Computed values

| compound | symmetry | case | functional | remark | result | experiment |
|---|---|---|---|---|---|---|
| Ni2CaSi2 | I4/mmm, No. 139 | - | r²SCAN+rVV10 | - | shear modulus 64 GPa; Young's modulus 163 GPa | - |
| Nb2ZrC3 | I4/mmm, No. 139 | - | phonons alone in r²SCAN, at 300 K | - | mean free path of electrons at 300 K in r2SCAN 3.3 nm | - |
| AgSi2P3(110) | Cmc21, No. 36 | - | r²SCAN | - | surface energy 0.57 J/m2 | - |
| MgAl2S4 | R-3m | - | HSE06+D3 | - | net moment 0.00 μB/atom | - |
| Ba2Zn | I4/mmm | (107) surface | r²SCAN+rVV10 | - | surface energy 0.47 J/m2 | - |
| Sn2Ca6NH | Fm-3m, No. 225 | temperature: 600, bands: hse06, carriers: holes, doping: 19 | AMSET without the carriers' screening of phonons (r²SCAN's bands fitted to HSE06's, with spin-orbit coupling) | - | mobility of holes at 600 K by AMSET 32 cm²/(V s); mobility of holes at 600 K by AMSET along the second-best axis 32 cm²/(V s); share of polar phonons in the pure crystal's scattering of holes at 600 K 94 %; rate at which polar phonons scatter holes in the pure crystal at 600 K 106.4 per ps; mobility with 10¹⁹ holes per cm³ at 600 K by AMSET 28 cm²/(V s); conductivity with 10¹⁹ holes per cm³ at 600 K by AMSET 45 S/cm | - |
| IrOs | Pmma, No. 51 | - | r²SCAN, with independent particles | - | film's extinction coefficient k at 193 nm 2.74; film's refractive index n at 193 nm 1.07; thickness for an optical density of 3 at 193 nm 40 nm | - |
| Na3CaFe2P3O12 | P-1, No. 2 | - | r²SCAN+U, with HSE06's ε∞ | - | highest vibration at Γ, with the longitudinal shift 1166 cm⁻¹; polar coupling factor 1/ε∞ − 1/ε0 0.288 | - |
| AlLiK2H6 | Fm-3m, No. 225 | - | r²SCAN+rVV10 | - | volume 11.6 Å³/atom | - |
| Ga13TlTe20 | R3, No. 146 | - | r²SCAN+rVV10 | - | energy of formation -0.34 eV/atom | - |
| Zr4Hf8MgLi3N16 | Fmm2, No. 42 | - | r²SCAN | - | shear modulus 162 GPa; Young's modulus 392 GPa | - |
| inverse spinel Al2MgO4 | P4122, No. 91 | - | DD-RSH-CAM | - | theoretical band gap 9.18 eV | - |
| NbZr4N2 | I4/mmm, No. 139 | - | PBEsol | - | volume 15.7 Å³/atom | - |
| ordered CuSe0.5S0.5 | P-4m2, No. 115 | spin-orbit: if heavy | r²SCAN | - | resistivity at 300 K of a square wire 8 nm wide in r2SCAN, with any correction for spin-orbit coupling 31.0 μΩ cm | - |
| NaCl-type ZrAs | - | spin-orbit: if heavy | isotropic Eliashberg theory in r²SCAN | - | superconducting temperature by isotropic Eliashberg theory in r2SCAN, with any correction for spin-orbit coupling 7.1 K | - |
| ordered In0.2Al0.8N | P21, No. 4 | - | HSE06 | - | energy of formation -1.18 eV/atom | - |
| TlCs2As4P3 | Cc, No. 9 | - | r²SCAN+rVV10 | - | volume 32.7 Å³/atom | - |
| AgPd3Ca4 | Im-3m, No. 229 | - | r²SCAN | - | volume 22.3 Å³/atom | - |
| BeB2CN4 | I-42m, No. 121 | temperature: 300 | Boltzmann equation in PET-MAD, on a structure that the potential relaxed and DFT didn't | - | mean lattice thermal conductivity at 300 K by the Boltzmann equation in a learned potential 552.63 W/(m K); lattice thermal conductivity in its best direction at 300 K by the Boltzmann equation in a learned potential 566.63 W/(m K); lattice thermal conductivity in its worst direction at 300 K by the Boltzmann equation in a learned potential 524.62 W/(m K); ratio of the best direction's lattice thermal conductivity to the worst's at 300 K by the Boltzmann equation in a learned potential 1.08; mean lattice thermal conductivity with one isotope of each element at 300 K by the Boltzmann equation in a learned potential 673.95 W/(m K); mean width of the phonons, as a share of their frequency, at 300 K by the Boltzmann equation in a learned potential 0.06 % | - |
| ZnNiMn | Cmcm, No. 63 | - | r²SCAN | - | density 7.95 g/cm³; energy above competing phases 14 meV/atom; cohesive energy 3.34 eV/atom; states at Fermi level 0.32 per eV per atom | - |
| RhSr2 | I4/m, No. 87 | spin-orbit: if heavy | linear response in r²SCAN | - | electron-phonon coupling λ 0.24 | - |
| Co4YLu(134) | Immm, No. 71 | - | r²SCAN | - | surface energy 1.75 J/m2 | - |
| CuNb2O6 | P21/c | - | r²SCAN+U | - | theoretical band gap 1.93 eV | CuNb2O6 (phase not stated): band gap 1.9 eV (powder, p-type, solution combustion synthesis, calcined at 600 C) |
| Li2HfTiIr2GeSi | P-4m2 | - | r²SCAN | - | volume 14.1 Å³/atom | - |
| TiMgAs2O6(11-20) | P3m1, No. 156 | - | r²SCAN | may be polar | surface energy 1.33 J/m2 | - |
| ordered Mg0.5Zn0.5O | I41/amd, No. 141 | - | r²SCAN | - | bulk modulus 179 GPa | - |
| Pt5Hf4SnS20 | C2/m | - | r²SCAN+rVV10 | - | energy of formation -0.98 eV/atom | - |
| Pd2SrBa2(11-20) | R-3, No. 148 | - | r²SCAN | - | surface energy 0.47 J/m2 | - |
| MoPrN3 | I41, No. 80 | - | r²SCAN | - | bulk modulus 140 GPa | - |
| ordered Bi2Te2.5S0.5 | R-3m, No. 166 | temperature: 300, bands: hse06, carriers: electrons, doping: 19 | r²SCAN's bands fitted to HSE06's (with spin-orbit coupling) | - | band gap of the bands used, in HSE06 with spin-orbit coupling 0.19 eV | - |
| TiBaHO2 | P4/mbm, No. 127 | - | r²SCAN | - | volume 13.0 Å³/atom | - |
| NaIrO2 | R-3m | temperature: 300 | HSE06 | - | lattice thermal conductivity along c at 300 K by the Boltzmann equation in HSE06 5.85 W/(m K) | - |